First-principles data

At the r2SCAN level, Ir hopping between interstitial positions in Mo2C (Pbcn) (a < c < b) shows a Bader charge of Ir (at the transition state) of -0.62 e, a magnetic moment of Ir (at the transition state) of 0 μB, a relaxation volume (at the transition state) of 16.6 Å³, a shortest Ir-C distance (at the transition state) of 2.25 Å and a shortest Ir-Mo distance (at the transition state) of 2.34 Å.

According to r2SCAN, the H_{i}–La_{Hf} pair in monoclinic HfO2 (P21/c) (charge -2, atom: Hf with 7 O at 1.98 to 2.33 Å and 1 H at 2.10 Å, 2.1 Å from the defect) has a Bader charge of Hf (ground state) of 2.59 e and a change in the Bader charge of Hf (from the perfect crystal) of -0.06 e.

According to r2SCAN on HSE06 geometries, the Zr_{C} defect in diamond (C) (charge +1, spin 1/2, about Cs symmetry, nucleus: C with 4 C at 1.51 to 1.54 Å, 3.61 Å from the atom with the most spin, mean of 2 alike) has a net spin on the atom (in its Voronoi cell) of 0.010 electrons.

At the rev-vdW-DF2 + harmonic transition-state theory level, indiffusion of atomic oxygen at the silicon/titanium-terminated Ti5Si3(0001) surface (O at 2.1 at./nm², from its strongest binding site on the surface to its strongest within 2.15 Å below it) (remark: not checked against measurements) shows a log10 of the rate constant in s⁻¹ (200 °C) of 0.8, a log10 of the rate constant in s⁻¹ (300 °C) of 2.9 and a log10 of the rate constant in s⁻¹ (400 °C) of 4.4.

According to rev-vdW-DF2, solid V(C10H21O)3O (C10H21O has SMILES CC(C)(C)C(C)([O-])C(C)(C)C) (molecular crystal in C2/c with Z = 4 in the primitive cell, ordered approximant of a disordered structure) (remark: this method missed its lab check on differences between like compounds; this functional's sublimation energies depend on the pseudopotentials) has a static sublimation energy (no vibrations) of 161.4 kJ/mol, a sublimation enthalpy at 298 K (estimated as the static energy minus 2RT) of 156.5 kJ/mol, an energy to separate the crystal into unrelaxed molecules of 167.8 kJ/mol and an energy change of a free molecule on relaxing from its shape in the crystal of -6.4 kJ/mol.

According to r2SCAN+rVV10, a C atom (bonded to 3 H and C) of intact adsorbed acetic acid on bare Si(111), with adatoms and rest atoms (2×2) (coverage 0.65 per nm²) (remark: the real surface's full reconstruction is left out; at best metastable, as a reacted form is lower; a bond of the surface opens) has a shortest bond length C-H of 1.09 Å, a longest bond length C-H of 1.10 Å, a bond length C-C of 1.51 Å and a height above the adsorbate-free surface's top heavy atom of 1.7 Å.

According to r2SCAN+rVV10, the band of the bend of CH bonded to two C, Ir and Pt (mixed with the rock of CH2 bonded to C and Ir; the 4th highest in wavenumber of 4 such; 2 modes per cell) at the reacting site after the step Pt(MeCp)Me3 → C9H15Pt* + H* (Pt(MeCp)Me3 dissociates at a C-H bond of the ring's methyl) on Ir(111) + 1/4 ML O (fcc hollows, 2×2) (1.0 nm² surface cell) (remark: the product may have lower forms) has a share of the named motion in the band of 37 %.

At the r2SCAN + transition-state theory level, O interstitial in amorphous Ga-Zn-O (Ga:Zn = 1:2) (site average) (remark: a learned potential made the glass; not checked against measurements; it may sooner change its charge at most sites; a lower hop is often missed) shows a log10 of the lowest-barrier hop's rate per second (charge 0, the O-O bond passes to another pair of O, at 100 °C) of -1.4, a log10 of the lowest-barrier hop's rate per second (charge 0, the O-O bond passes to another pair of O, at 250 °C) of 2.7 and a log10 of the lowest-barrier hop's rate per second (charge 0, the O-O bond passes to another pair of O, at 400 °C) of 5.0.

According to r2SCAN, a Ga dangling bond with three N back-bonds plus an added H atom near the interface between SiO2 and GaN(1-100) (0.7 angstroms inside the GaN from interface 2) (remark: one site in one model; shallow levels aren't counted; a lower structure may be missing; a form with H as a separate proton is probably lower) has a stable charge across the gap of GaN of 0.00 e.

According to ωB97X-D3(BJ), gaseous Hf(N(CH3)2)2(NH2)Cp has a dipole moment of 0.23 D.

According to r2SCAN+rVV10, the Pb_{Sb} defect in orthorhombic Sb2Se3 (Pnma) (4c Wyckoff site, 6 Se neighbors, mean distance 2.95 Å) has a distance from the Pb atom to its nearest neighbour, Se (charge +1) of 2.93 Å and a displacement of the Pb atom from the lattice site (charge +1) of 0.58 Å.

At the r2SCAN with HSE06 band edges level, the Ce_{Al} defect in AlInP2 (P-4m2) (atoms exchanged with reservoirs of the pure elements) (remark: not checked against measurements) shows a formation energy with Fermi level in mid gap of 0.08 eV and a most stable charge with Fermi level in mid gap of 0.00 e.

According to r2SCAN, an O atom (neighbours In at 2.15 Å (which has 5 O), In at 2.17 Å (5 O), In at 2.27 Å (6 O), In at 2.38 Å (6 O); 2.65 Å from the defect) at an O vacancy (charge +2; the missing O was bonded to 4 In; nearest metals In at 2.2 Å, In at 2.4 Å, In at 2.5 Å, In at 2.8 Å and Zn at 3.3 Å) in amorphous indium gallium zinc oxide with an atomic ratio of In:Ga:Zn = 3:1:1 (remark: not checked against measurements; a learned potential made the glass; includes a lasting rearrangement of the glass; without the cell's charged background, about 0.2 eV higher per unit of positive charge; with the core hole its sign may differ) has an initial-state O 1s binding-energy shift (relative to its element's mean in the defect-free film) of 0.59 eV and an initial-state O 1s binding-energy shift (relative to the same atom without the defect) of 0.31 eV.

According to r2SCAN, interstitial-type H defect near the boundary of non-crystalline HfO2 on non-crystalline Al2O3 (depth of 1.9 Å in amorphous Al2O3 from interface 1, 1 O neighbor(s) in charge state +1, 2 Al neighbor(s) in charge state -1) (remark: one site in one model; the H stays a proton, with its electrons on the stack's own atoms; not converged with the cell's size; the same calculation in HSE06 missed its lab check) has an effective correlation energy U (charge 0) of -2.99 eV.

At the transition-state theory on r2SCAN+rVV10 level, a single Mo atom adsorbed on Nb(100) (remark: this method missed its lab check on barriers) shows a rate per path of hopping in the easiest direction (25 °C) of 1.5e-08 s⁻¹, a rate per path of hopping in the easiest direction (100 °C) of 0.00019 s⁻¹ and a rate per path of hopping in the easiest direction (250 °C) of 9.8 s⁻¹.

At the optB86b-vdW on r2SCAN geometries level, the Rh_{Al} defect in Al2Au (Fm-3m) (Δμ_i ≤ 0 and vacancy E_f ≥ 0 as the only bounds on the rich limits, no limits from other compounds) (remark: not checked against measurements) shows a solution energy (Au-rich, Rh from bulk Rh) of 0.40 eV and a solution energy (Al-rich, Rh from bulk Rh) of 1.06 eV.

According to optB86b-vdW on r2SCAN geometries, Zn on Ti's site in TiSi2 (Cmcm) (remark: not checked against measurements) has a solution energy (against bulk Zn and bulk Ti) of 4.08 eV.

At the PBEsol on HSE06 geometries level, the Al_{B} defect in h-BN (P63/mmc) (at the measured lattice, charge -1, spin 1/2, about Cs symmetry, nucleus: Al with 3 N at 1.78 to 1.79 Å, part of the defect, 2.42 Å from the atom with the most spin) (remark: this charge is never the stable one; the isotropic part lacks core polarization) shows an isotropic ²⁷Al hyperfine coupling a of 359 MHz and an axial ²⁷Al hyperfine coupling b (A∥ = a + 2b) of 26.3 MHz.

According to harmonic transition-state theory on RPBE//rev-vdW-DF2, the reaction SiHF* → SiF* + H* on Si-terminated HfSi(210) (axes b < c < a) has a log10 of the forward rate constant in s⁻¹ (200 °C) of 8.9, a log10 of the forward rate constant in s⁻¹ (300 °C) of 9.7, a log10 of the forward rate constant in s⁻¹ (400 °C) of 10.3 and a log10 of the backward rate constant in s⁻¹ (300 °C, per site at unit coverages) of 12.9.

At the HSE06 level, C on Si's site next to Sc on Si's site in 4H-SiC (P63mc) (in its lowest form at each charge) (remark: not checked against measurements) shows a change in formation energy at a hydrostatic volume change of -1.5% (charge -1, Fermi level at the valence band top) of -12 meV, a change in formation energy at a hydrostatic volume change of +1.5% (charge -1, Fermi level at the valence band top) of 8 meV, a change in formation energy at -2% biaxial strain in the (001) plane (charge -1, Fermi level at the valence band top) of -15 meV, a change in formation energy at +2% biaxial strain in the (001) plane (charge -1, Fermi level at the valence band top) of -235 meV, a change in formation energy at -1% strain under uniaxial stress along [100] in the most favourable orientation (charge -1, Fermi level at the valence band top) of -76 meV and a change in formation energy at +1% strain under uniaxial stress along [100] in the most favourable orientation (charge -1, Fermi level at the valence band top) of -99 meV.

At the r2SCAN+rVV10//rev-vdW-DF2 level, the phase change Yb2(C5H5)4(NH2)2 (solid) → Yb2(C5H5)4(NH2)2 (gas) (molecular crystal, space group I222) (remark: the same calculation in rev-vdW-DF2 missed its lab check on differences between like compounds) shows a static sublimation energy (no vibrations) of 156.4 kJ/mol and a sublimation enthalpy at 298 K of 150.2 kJ/mol.

At the r2SCAN+rVV10 on rev-vdW-DF2 geometries level, an ordered monolayer of the thiol C12H26S (R-SH → RS* + H*, R = dodecyl, H* on a surface anion) on bare β-Ga2O3(010) (1.46 molecules per nm², 1 per cell) (remark: not checked against measurements; the uncoated surface has a lower, rebuilt form) shows a reaction energy per molecule (from the uncoated surface and the gas, negative if favourable) of -4.01 eV.

At the r2SCAN-D4/SMD//B3LYP-D4 level, H2O2-mediated Y–O bond scission in the Y2O3 model cluster YF2(H2O)-OY(OH)2(H2O) in water without cleavage of the etchant's O–O bond (pathway with the entering group first bound to the metal, at 1 M etchant with 3 more explicit waters) (remark: this method missed its lab check; includes the metal's uptake of water; the metal may hold too few waters; forms with a further bridge, which can be much lower, were left out) shows a Gibbs energy of the reactant complex relative to the separated reactants (25 °C) of -89.3 kJ/mol, a Gibbs energy of the first transition state relative to the separated reactants (Y-O forms, 25 °C) of -74.9 kJ/mol, a Gibbs energy of the first intermediate relative to the separated reactants (with the bond whole and a new group other than water on the metal, 25 °C) of -87.1 kJ/mol, a Gibbs energy of the second intermediate relative to the separated reactants (with the bond whole and a new group other than water on the metal, 25 °C) of -99.3 kJ/mol, a Gibbs energy of the third intermediate relative to the separated reactants (with the bond whole and a new group other than water on the metal, 25 °C) of -106.6 kJ/mol and a Gibbs energy of the fourth transition state relative to the separated reactants (Y-O breaks, 25 °C) of -70.3 kJ/mol.

At the r2SCAN level, an O atom (bonded to 2 Ga and 1 Zn; 2.80 Å from the defect) at interstitial H (charge -1; as H on metal; nearest metals Zn at 1.6 Å, In at 2.0 Å, Zn at 2.7 Å, Zn at 2.8 Å and Zn at 3.1 Å) in amorphous indium gallium zinc oxide with an atomic ratio of In:Ga:Zn = 4:2:3 (remark: such values missed their lab check; a learned potential made the glass; usually not the lowest form at this charge; includes a lasting rearrangement of the glass) shows a quadrupole coupling C_Q of ¹⁷O of 5.29 MHz and a field-gradient asymmetry η of 0.38.